Calculated properties

Task: estimate the rev-vdW-DF2 result for the band of the bend of OH bonded to Si (the highest in wavenumber of 3 such; one mode per cell) at the reacting site before the step O-H* + SiMe3(OMe) → O-SiMe2(OMe)* + CH4 on amorphous SiO2 with 4.1 OH per nm² (1.5 nm² cell) (remark: such values missed their lab check in r2SCAN+rVV10; one small patch, and a learned potential made the glass).
Answer: ω$_{harm}$ 1074 1/cm

Q: What does r²SCAN+rVV10 give for a freestanding (10-10)-oriented film of wurtzite ZnO (P63mc, 6 cation layers thick) (2 × 1 lateral supercell, no passivation, Ga_Zn ×1 and N_O ×1 per 34 Å² cell, dopants in the outermost cation plane) (remark: not checked against measurements)?
A: The mean Ga ECoN is 3.9, the avg. bond length (Ga) is 1.873 Å, the avg. Ga partial charge (Bader) is 1.80 e, the ⟨N$_{cat}$⟩ of N is 4, the avg. bond length (N) is 1.890 Å and the avg. N partial charge (Bader) is -1.51 e.

Task: estimate the ωB97X-D3(BJ) result for the activated complex in the gas-phase protolytic reaction between Al(C$_2$H$_5$)$_3$ and CH$_3$SH that yields Al(C$_2$H$_5$)$_2$(CH$_3$S) and C$_2$H$_6$ (singlet pathway).
Answer: r(H–C) for the bond being formed 1.57 Å and MBO(H···C) for the bond being formed 0.23

Task: estimate the HSE06-D3(BJ)//r²SCAN+rVV10 result for the etch step HCl(g) → Cl (on 1 In) + H (on 1 As) (HCl splitting its H-Cl bond, starting over In and As) on clean In$_{0.5}$Ga$_{0.5}$As(110) surface (simulation cell of 1.46 nm²) (remark: its k-points omit Γ, so the gap may be too wide; the alloy is an ordered stand-in).
Answer: calculated pre-reaction bandgap of the thin slab with surface states 1.97 eV, HOMO level of the slab before the etch step (E$_{vac}$ = 0) -5.53 eV, E$_{LUMO}$ − E$_{vac}$ of the slab before reaction -3.56 eV and calculated electronic gap of the thin slab model with surface-bound products, counting surface states 2.00 eV

Task: estimate the PBEsol on rescaled r²SCAN geometries result for N trapped at a vacancy of C in hexagonal V$_2$AlC (space group #194) (remark: not checked against measurements).
Answer: common logarithm of the vacancy content per matrix atom that puts half of the N in N–vacancy complexes at 100 °C -44.9, common logarithm of the vacancy content per matrix atom that puts half of the N in N–vacancy complexes at 400 °C -25.2 and common logarithm of the vacancy content per matrix atom that puts half of the N in N–vacancy complexes at 800 °C -16.0

Task: estimate the ωB97X-D3(BJ) result for gaseous TiH(vinyl)3 (name: hydridotrivinyltitanium).
Answer: stockholder (Hirshfeld) charge on Ti 0.34 e, Hirshfeld charge q of the H atom bonded only to the central Ti -0.17 e and Hirshfeld charge on each vinyl ligand -0.06 e

Task: estimate the DFT-PBEsol result for Mo diffusion in bulk Cu (remark: the same calculation in r2SCAN missed its lab check).
Answer: relative energy of substitutional Mo, referenced to the most stable Mo state there 0.00 eV and excess energy of the Mo_Cu–V_Cu defect complex over the most favorable Mo state there 1.21 eV

Q: What does HSE06-D3(BJ)//r²SCAN+rVV10 give for the ligand transfer F* + SiCl2(CH3)2 → Cl* + SiFCl(CH3)2, which hands Cl to a top Hf atom (originally bonded to 6 F) on HfF$_4$ surface with (-111) orientation (surface area of 1.78 nm² per cell) (remark: not checked against measurements)?
A: The adsorption energy before reaction (negative if bound) is -0.59 eV, the energy change of reaction, separated reactants to products after desorption is -0.26 eV, the reaction energy from the separated reactants to the adsorbed products, before desorption is -0.49 eV and the desorption energy (E$_{des}$) of the gas-phase product is 0.23 eV.

Q: What does rev-vdW-DF2 give for a bilayer of PtSSe (S-Pt-Se from the bottom) on PtSSe (Se-Pt-S from the bottom) in AcB CbA stacking (sites labeled bottom to top, uppercase for anions and lowercase for cations) (remark: not checked against measurements; sensitive to the choice of valence shells)?
A: The interlayer distance between facing atomic planes is 2.942 Å.

Task: estimate the r²SCAN on r²SCAN+rVV10 geometries result for an N atom (in C4H12InN2; bonded to 2 C and In, and to Zn of the surface) of the adsorbed product of the step O-H* + In(NMe2)3 → O-In(NMe2)2* + HNMe2 on hydroxylated wurtzite ZnO(0001), with 5.6 bridging OH per nm² (coverage 0.92 per nm²) (remark: the slab has an unscreened polarization field; the product may have lower forms).
Answer: Q$_{Bader}$ of N (ground state) -1.23 e, Bader charge of N with the core hole (hole charge included) -1.19 e and Bader electrons gained by the adsorbate upon core-hole creation (overestimates the charge transfer) 0.28

Task: estimate the G0W0@ωB97X-D3(BJ)//ωB97X-D3(BJ) result for gaseous CoH(iPr-amd) (name: (N,N'-diisopropylacetamidinato)hydridocobalt) (remark: not checked against measurements).
Answer: ionization energy of occupied level 43, counted from the highest, degenerate levels grouped 25.0 eV, ionization energy of occupied level 44, counted from the highest, degenerate levels grouped 26.8 eV and ionization energy of occupied level 45, counted from the highest, degenerate levels grouped 29.1 eV

Q: What does rev-vdW-DF2 give for CH$_3$CH$_2$CH$_2$CH$_3$ adsorbed on Al/Cu-terminated θ-CuAl$_2$(101)?
A: The d$_{max}$(C-C) within the adsorbate is 1.53 Å.

Q: What does LAK on r²SCAN geometries give for an O atom (bonded to 2 In and 1 Zn; 2.89 Å from the defect) at an O vacancy holding one H (charge +1; as H on metal; the missing O was bonded to 2 Ga and 1 Zn; nearest metals Ga at 1.7 Å, Zn at 2.2 Å, Ga at 2.2 Å, Zn at 2.8 Å and Ga at 3.2 Å) in amorphous phase of In-Ga-Zn-O with 2:3:1 cation stoichiometry (remark: such values missed their lab check; a learned potential made the glass; includes a lasting rearrangement of the glass)?
A: The C_Q(¹⁷O) is 5.96 MHz.

Q: What does r²SCAN+rVV10 give for the reaction Y-O + HBr → Y-Br + H-O of one molecule with one Y-O bond in glassy Y$_2$O$_3$ (at one 2.28 Å bond picked for a low transition state and for a low product, with the attacked Y bonded to 5 O, and the leaving O to 4 Y at angles of 92°, 92° and 132° to the bond, before the molecule comes) (remark: a learned potential made the glass)?
A: The net atomic charge on the attacked Y (Bader) is 2.15 e and the QTAIM charge of the leaving O atom is -1.46 e.

Task: estimate the r²SCAN ΔSCF on r²SCAN+rVV10 geometries result for a Si atom (in Cl3Si; bonded to 3 Cl, and to N of the surface) of reacted SiCl4 (split into Cl3Si (on Ga and N) and Cl (on Ga)) on clean GaN(10-10) (areal coverage of 1.01 per square nanometer) (remark: not checked against measurements; other products may be lower).
Answer: Si 2p3/2 BE shift from Si with 4 bonded Cl neighbors in SiCl$_4$ vapor -1.94 eV, Si 2p3/2 binding-energy shift excluding final-state relaxation, relative to Si coordinated to 4 Cl in gaseous SiCl$_4$ -0.45 eV and electronic relaxation part of the silicon 2p3/2 XPS shift, referenced to Si attached to 4 Cl in SiCl$_4$ vapour -1.49 eV

Q: What does transition-state theory with Eckart tunneling on ωB97M-V//ωB97X-D3(BJ) give for WO(CH$_3$O)$_2$Cl$_2$ + CH$_3$OH → WO(CH$_3$O)$_3$Cl + HCl (gas-phase protonolysis) (remark: this method missed its lab check on rates; overstated, as the saddle lies below the reactants)?
A: The log10(k$_∞$/cm³ molecule⁻¹ s⁻¹) at 100 °C is -13.6, the log10(k$_∞$/cm³ molecule⁻¹ s⁻¹) at 200 °C is -13.7, the log10(k$_∞$/cm³ molecule⁻¹ s⁻¹) at 300 °C is -13.8 and the log10(k$_∞$/cm³ molecule⁻¹ s⁻¹) at 400 °C is -13.9.

Q: What does DFT (r2SCAN) give for an O atom (bonded to 1 Ga and 3 Zn at 1.97 to 2.08 Å) in a-Ga-Zn-O (cation ratio Ga:Zn = 1:2) (defect-free quenched configuration #3) (remark: such values missed their lab check; a learned potential made the glass)?
A: The C_Q(¹⁷O) is 2.48 MHz and the η$_Q$ is 0.83.

Task: estimate the harmonic transition-state theory on optB88-vdW//rev-vdW-DF2 result for the reaction SiICH3* → CH3* + SiI* on Si-terminated ZrSi2(021) (axes c < a < b) (remark: the same calculation in rev-vdW-DF2 missed its lab check on barriers).
Answer: log10 of the forward rate constant in s⁻¹ at 200 °C -2.1, log10 of the forward rate constant in s⁻¹ at 300 °C 0.4, log10 of the forward rate constant in s⁻¹ at 400 °C 2.2 and log10 of the site-normalized backward rate constant in s⁻¹ at unit coverages, 300 °C -3.7

Task: estimate the r²SCAN molecular dynamics result for a recoiling Ga atom in cubic GaSb (space group #216) (PKA coordinated by 4 Sb, 144-atom supercell, 0 K, recoil about 3° off [110] and 38° from the direction to a bonded neighbor, impact parameter 0.2 Å with the Ga atom 4.3 Å ahead, single trajectory, PKA energy 8.29 eV).
Answer: PKA displacement magnitude Δr(t = 5.19 fs) 0.25 Å, PKA displacement magnitude Δr(t = 7.57 fs) 0.36 Å, PKA displacement magnitude Δr(t = 12.48 fs) 0.58 Å, PKA displacement magnitude Δr(t = 17.72 fs) 0.80 Å, PKA displacement magnitude Δr(t = 26.6 fs) 1.12 Å and PKA displacement magnitude Δr(t = 39.79 fs) 1.52 Å

Task: estimate the harmonic transition-state theory on RPBE//rev-vdW-DF2 result for the decomposition of *HCOOH to *HCO and *OH on CH$_2$CHCH$_2$-modified Ru(0001) (CH$_2$CHCH$_2$ coverage 2.9 nm⁻²) (in-plane cell area 1.02 nm²) (remark: an adsorbed state may be short-lived).
Answer: log10 of the site-normalized backward rate constant in s⁻¹ at unit coverages, 300 °C 8.7

Task: estimate the r²SCAN-D4/SMD//B3LYP-D4 result for H$_3$O⁺-mediated Si–N bond hydrolysis in SiF$_3$–N(CH$_3$)$_2$ (SiCN cluster model) in aqueous solution (3 additional explicit H₂O, etchant at 1 mol L⁻¹, associative reaction path) (remark: this method missed its lab check; the change with temperature is unreliable; ωB97M-V's Si-N barriers are far below those from measured etch rates).
Answer: log10 of the Eyring rate constant per bond (s⁻¹) at 80 °C and 1 M etchant 4.7 and log10 of the Eyring rate constant per bond (s⁻¹) at 160 °C and 1 M etchant 4.9

Task: estimate the ωB97X-D3(BJ) result for gaseous doublet RuH2F3 (remark: a species has a lower, rearranged form; a species is a high-lying doublet, not what would really form).
Answer: electric dipole moment 0.96 D

Task: estimate the DFT (r2SCAN) result for a Ge dangling bond (backed by three O) near the interface of GeO2 on Ge(001) (3.7 Å into the amorphous GeO2 from interface 2, total charge 0, reaction: Ge• + HF → Ge-F + H) (remark: one path at one site in one model; not checked against measurements).
Answer: activation barrier in the forward direction 1.67 eV, activation energy for the reverse reaction, E$_a$,r 0.38 eV and E$_{FS}$ − E$_{IS}$ 1.29 eV

Task: estimate the ωB97M(2) with measured sublimation enthalpies result for the reaction NiCp(NO)(g) + 4 N2O(g) → Ni(s) + 5 CO(g) + 5/2 H2(g) + 9/2 N2(g) (remark: the same calculation in ωB97M-V missed its lab check).
Answer: Δ$_r$H(298 K) -10.14 eV

Task: estimate the r²SCAN on r²SCAN+rVV10 geometries result for hexagonal 2H-MoS$_2$ (P63/mmc) with S sites 1% occupied by Sb (3.7×10²⁰ dopants/cm³) (layered bulk, neutral dopants in a periodic supercell, undoped r2SCAN+rVV10 lattice parameters, without SOC) (remark: the same calculation in HSE06 missed its lab check).
Answer: optical m* for p-type carriers 0.851 m₀ and unscreened plasma frequency 0.773 eV

Task: estimate the r²SCAN+rVV10 result for the band of the O-C stretch of CH3 bonded to O (mixed with the rock of CH3 bonded to O; the higher in wavenumber of 2 such; one mode per cell) at the reacting site after the step O-H* + Hf(OMe)4 → O-Hf(OMe)3* + MeOH on hydroxylated monoclinic HfO2(-111), with 2.3 terminal OH and 2.3 bridging OH per nm² (1.3 nm² cell) (remark: the product may have lower forms).
Answer: portion of the band attributable to the stated motion 63 %

Q: What does DFT (r2SCAN) give for an In atom (bonded to 5 O; to 6 O without the defect; 2.47 Å from the defect) at an O vacancy (charge +2; the missing O was bonded to 3 In and 1 Zn; nearest metals In at 2.5 Å, In at 2.6 Å, Zn at 2.7 Å, In at 2.9 Å and In at 3.4 Å) in amorphous phase of In-Ga-Zn-O with 3:1:1 cation stoichiometry (remark: such values missed their lab check, which had only other elements; a learned potential made the glass)?
A: The nuclear quadrupole interaction constant C_Q(¹¹⁵In) is 198 MHz and the η$_Q$ is 0.47.

Q: What does hybrid DFT (HSE06) give for interstitial O near the interface of amorphous HfO2 on amorphous SiO2 (2.1 Å into the amorphous HfO2 from interface 2, bonded to 1 Hf + 1 Si at charge 0, bonded to 2 Hf + 1 Si at charge -2) (remark: one site in one model; the defect moves or rebonds away from this site; its depth differs with its charge; this method missed its lab check)?
A: The effective correlation energy U_eff at charge state -1 is -0.52 eV.

Q: What does r²SCAN+rVV10 give for magnesium and tungsten co-doped AlN, rocksalt phase, at 37.5% and 12.5% of the cation sites, respectively (zero external stress, random alloy modelled by one Al$_{24}$Mg$_{18}$W$_6$N$_{48}$ SQS)?
A: The effective coordination number of N is 5.5 and the average bond length l$_{av}$ of N is 2.071 Å.

Task: estimate the r²SCAN ΔSCF on r²SCAN+rVV10 geometries result for a C atom (bonded to 3 H and C; C-C 1.48 Å) of intact adsorbed acetylacetone (enol) on fluorinated anatase TiO$_2$(101) slab with F densities of 5.2 nm⁻² (terminal) and 5.2 nm⁻² (bridging) (areal coverage of 0.86 per square nanometer) (remark: its lab check passed, but had no case like this; a bond of the surface opens).
Answer: binding energy E$_b$ of the carbon 1s level with respect to the vacuum level of the surface without adsorbates (calibrated to one measured line) 292.14 eV

Q: What does ωB97X-D3(BJ) give for the activated complex in the gas-phase protolytic reaction between RhF$_6$ and HCOOH that yields Rh(HCOO)F$_5$ and HF (quartet path, step 3 of 3)?
A: The magnitude of ν$_{imag}$ is 112 1/cm, the sum of Hirshfeld atomic charges Σq over the fragment from reactant 1 is -0.24 e and the spin density summed over the first reactant's atoms is 2.03.

Task: estimate the optB88-vdW on rev-vdW-DF2 geometries result for an ordered monolayer of the carboxylic acid C11H5F17O2 (R-COOH → RCOO* + H*, R = 1H,1H,2H,2H-perfluorodecyl, H* on a surface anion) on clean MgO(100) surface (3.79 molecules/nm², 2 per cell) (remark: not checked against measurements).
Answer: energy change per molecule on reaction of the gas with the uncoated surface (negative if energy is released) -2.64 eV